* the reaction CH3OH* → CH2OH* + H* on Rh(111) precovered with 6.0 Cl per nm², 1.01 nm² cell: rev-vdW-DF2 (remark: this method missed its lab check on clean surfaces' barriers; any barrier to entering the layer is left out) energy of the transition state relative to the gas-phase reactant 0.06 eV
* reaction Ru(PhEt)(chd)* → Ru(chd)* + PhEt* on Ru(0001) precovered with 5.0 O per nm², 1.59 nm² cell, PhEt: ethylbenzene, chd: 1,3-cyclohexadiene: optB88-vdW//rev-vdW-DF2 (remark: the same calculation in rev-vdW-DF2 missed its lab check on clean surfaces' barriers; any barrier to entering the layer is left out; DFT didn't follow the whole path; the saddle is mainly another motion than the bond's breaking) energy of the transition state relative to the gas-phase reactant -0.69 eV
* *CH<sub>3</sub>CH<sub>2</sub>OH → *CH<sub>3</sub>CHOH + *H on Mo(110) predosed with fluorine to 10.7 atoms nm⁻², lateral cell area: 1.12 nm²: rev-vdW-DF2 (remark: this method missed its lab check on clean surfaces' barriers; the layer has a lower arrangement that the search missed; the barrier may be too high, as the path starts above the reactants' lowest state; the layer rearranges into a higher form than its reference, and a lower one may exist; any barrier to entering the layer is left out) energy of the transition state relative to the gas-phase reactant -0.02 eV
* SiH<sub>3</sub>Cl* → SiH<sub>2</sub>Cl* + H* on the Si-terminated NiSi<sub>2</sub>(111) surface: RPBE//rev-vdW-DF2 energy of the transition state relative to the gas-phase reactant 0.77 eV
* surface reaction AlHF<sub>2</sub>_ads → AlHF_ads + F_ads on single-crystal Ir(111): r²SCAN+rVV10//rev-vdW-DF2 (remark: the same calculation in rev-vdW-DF2 missed its lab check; the barrier may be too low, as DFT didn't follow the whole path; the barrier may be far too high, as the path may not begin at the reactant's lowest pose) energy of the transition state relative to the gas-phase reactant -0.44 eV
* the reaction Al(Me-amd)Cl2* → AlCl2* + Me-amd* on Al/Ni-terminated NiAl(110), Me-amd: N,N'-dimethylacetamidinate: RPBE//rev-vdW-DF2 energy of the transition state relative to the gas-phase reactant 0.66 eV
* splitting of surface-bound SiH<sub>4</sub> into adsorbed SiH<sub>3</sub> and one hydrogen adatom on the silicon-terminated (112) face of tetragonal MoSi<sub>2</sub> precovered with 12.1 oxygen atoms per square nanometer, lateral cell area: 1.24 nm²: optB88-vdW//rev-vdW-DF2 (remark: the same calculation in rev-vdW-DF2 missed its lab check on clean surfaces' barriers; the layer has a lower arrangement that the search missed; the barrier may be too high, as the path starts above the reactants' lowest state; the surface itself rearranges; the layer rearranges into a higher form than its reference, and a lower one may exist; may include a further rebuilding of the surface) energy of the transition state relative to the gas-phase reactant 1.02 eV
* the reaction Al(Me-amd)(C2H5)2* → Al(Me-amd)(C2H5)* + C2H5* on Al/Co-terminated CoAl(110), Me-amd: N,N'-dimethylacetamidinate: RPBE//rev-vdW-DF2 energy of the transition state relative to the gas-phase reactant 0.90 eV
* the reaction Al(CH3)2Cl* → Al(CH3)Cl* + CH3* on Al-terminated θ-CuAl2(001) precovered with 2.2 acac per nm², 1.83 nm² cell, acac: acetylacetonate: rev-vdW-DF2 (remark: this method missed its lab check on clean surfaces' barriers; the layer has a lower arrangement that the search missed; the surface itself rearranges; any barrier to entering the layer is left out) energy of the transition state relative to the gas-phase reactant -0.69 eV
* SiH<sub>3</sub>I* → SiH<sub>2</sub>I* + H* on the Si-terminated TaSi<sub>2</sub>(10-12) surface: RPBE//rev-vdW-DF2 (remark: it probably has a faster way to split; the saddle is mainly another motion than the bond's breaking; the top lies below the separated reactants or products) energy of the transition state relative to the gas-phase reactant 0.26 eV